{"formula": "rhombohedral InGaO3 (0001) surface", "sg": "R-3, no. 148", "case": "film thickness 9.5 Å", "xc": "PBE", "γ_surf [J/m^2]": 0.99}
{"formula": "tetragonal Sr2SnBiP2 (110) surface", "sg": "P4mm, no. 99", "case": "film thickness 9.4 Å", "xc": "PBE", "γ_surf [J/m^2]": 0.36}